Computed values

At the GGA-PBEsol level, Ru₂RhPt intermetallic (space group P4mm) shows an elastic constant C13 of 218.7 GPa, an elastic constant C33 of 503.8 GPa, an elastic constant C44 of 200.6 GPa, a Poisson's ratio (Hill average) of 0.260, a longitudinal speed of sound in a polycrystal of 6.094 km/s and a transverse speed of sound in a polycrystal of 3.469 km/s.